crystal & system & method & remark & result \\
\hline
the reaction Si2H6* → SiH3SiH2* + H* on Rh(111) precovered with 1.3 hfac per nm² & 1.57 nm² cell, hfac: hexafluoroacetylacetonate & optB88-vdW//rev-vdW-DF2 & the same calculation in rev-vdW-DF2 missed its lab check on clean surfaces' barriers; it may split as it lands; no saddle was found on the path; further bonds break past the saddle & proposed-path barrier height above the adsorbed initial state 0.02 eV \\
O$_{3}$* → O$_{2}$* + O* on Ir(111) with 1.9 hfac ligands per nm² preadsorbed & 1.61 nm² cell, hfac: hexafluoroacetylacetonate & rev-vdW-DF2 & this method missed its lab check on clean surfaces' barriers; the layer rearranges into a higher form than its reference, and a lower one may exist; an adsorbed state may be short-lived; it may split as it lands; no saddle, as the path falls straight to the products; the top lies below the separated reactants or products & proposed-path barrier height above the adsorbed initial state -0.03 eV \\
Ni(CO)$_{4}$(ads) → Ni(CO)$_{3}$(ads) + CO(ads) on NiAl(100) with Al termination & - & RPBE//rev-vdW-DF2 & it probably has a faster way to split; no saddle, as the path falls straight to the products; the top lies below the separated reactants or products & proposed-path barrier height above the adsorbed initial state -0.02 eV; maximum energy along the proposed reaction path, relative to the gas-phase reactant -0.60 eV \\
decomposition of CoH(PF$_{3}$)$_{4}$* to Co(PF$_{3}$)$_{4}$* + H* on Co/Si-terminated CoSi(100) preloaded with 10.2 H/nm² & 1.56 nm² cell & rev-vdW-DF2 & this method missed its lab check on clean surfaces' barriers; the barrier may be too high, as the path starts above the reactants' lowest state; no saddle, and the path may rise further & proposed-path barrier height above the adsorbed initial state 0.56 eV; maximum energy along the proposed reaction path, relative to the gas-phase reactant -0.03 eV \\
the reaction Al(CH3)2Cl2* → Al(CH3)2Cl* + Cl* on Al/Ru-terminated RuAl(110) & - & r2SCAN+rVV10//rev-vdW-DF2 & the same calculation in rev-vdW-DF2 missed its lab check; a bond is so stretched that an adsorbate may be little more than its pieces; no saddle was found on the path; the slab's lower magnetic state isn't used; further bonds break past the saddle; the top lies below the separated reactants or products & proposed-path barrier height above the adsorbed initial state -0.05 eV \\
reaction Al(CH3CH(CH2)CH3)3* → Al(CH3CH(CH2)CH3)2* + CH3CH(CH2)CH3* on Al-terminated θ-CuAl2(001) precovered with 1.1 iPr-amd per nm² & 1.83 nm² cell, iPr-amd: N,N'-diisopropylacetamidinate & rev-vdW-DF2 & this method missed its lab check on clean surfaces' barriers; an adsorbed state may be short-lived; the layer rearranges into a higher form than its reference, and a lower one may exist; the barrier may be far too high, as the top wasn't joined to the reactant; no saddle, as the path falls straight to the products & proposed-path barrier height above the adsorbed initial state 0.53 eV \\
the reaction SiH3SiHSiH3* → SiH3SiH* + SiH3* on Si/Ti-terminated Ti5Si3(0001) & - & rev-vdW-DF2 & this method missed its lab check; the program warned about an electronic state; the barrier may be far too high, as the top wasn't joined to the reactant; no saddle, as the path falls straight to the products & proposed-path barrier height above the adsorbed initial state 0.39 eV \\
reaction Ru(cymene)(chd)* → Ru(cyclo[CH2CHCHCHCHCH])(cymene)* + H* on Ru(10-15) precovered with 11.8 H per nm² & 1.69 nm² cell, chd: 1,3-cyclohexadiene, cymene: p-cymene & rev-vdW-DF2 & this method missed its lab check on clean surfaces' barriers; an adsorbate's ring lies on the surface, and has nearly left its metal; an adsorbed state may be short-lived; it may split as it lands; no saddle, as the path falls straight to the products & proposed-path barrier height above the adsorbed initial state 0.09 eV \\
Mo(C$_{6}$H$_{6}$)$_{2}$* → Mo(C$_{6}$H$_{6}$)* + C$_{6}$H$_{6}$* on Mo(321) precovered with 10.8 H atoms/nm² & 1.67 nm² cell & rev-vdW-DF2 & this method missed its lab check on clean surfaces' barriers; an adsorbate's ring lies on the surface, and has nearly left its metal; no saddle, and the path may rise further & proposed-path barrier height above the adsorbed initial state 0.34 eV \\
*Mo(NH)Br$_{4}$ → *Mo(HBr)NBr$_{3}$ on β-Mo$_{2}$N(001) (Mo/N termination) & - & r2SCAN+rVV10//rev-vdW-DF2 & the same calculation in rev-vdW-DF2 missed its lab check; no saddle was found on the path & proposed-path barrier height above the adsorbed initial state 1.76 eV \\